{"compound": "PrCo2B2", "space_group": "I4/mmm", "experiment": "saturation moment per atom = 0.334 μB", "method": "DFT-PBEsol", "magnetization M [μB/atom]": 0.4}